| Crystal | Space group | System | Functional | Result |
|---|---|---|---|---|
| Pt3Mg5 | P-1, No. 2 | neutral Va_Mg (site 3 of 3), 32-atom supercell | SOGGA | D(E) averaged from about 0.4 eV below to about 0.4 eV above E_F 0.340 states/eV per atom |
| Fe5PtPd2Ni2 | P4mm | Co substituting for Fe (next to 4 Fe, 4 Ni and 4 Pd), 20% Co | AM05 | D(E) averaged from about 0.4 eV below to about 0.4 eV above E_F 0.948 states/eV per atom; spin polarisation near the Fermi level -58.50 %; total magnetic moment per cell 15.33 μB; highest spin moment of any atom 2.856 μB |
| Sn2SiGe2 | Cm, No. 8 | P_Ge (next to 1 Ge, 1 Si and 2 Sn), doped with 6.25% phosphorus | TM | D(E) averaged from about 0.4 eV below to about 0.4 eV above E_F 0.176 states/eV per atom |
| PtPd3Ge2 | C2/c, No. 15 | Si_Ge, substitution level 1/8 | HSE06 | D(E) averaged from about 0.4 eV below to about 0.4 eV above E_F 0.160 states/eV per atom |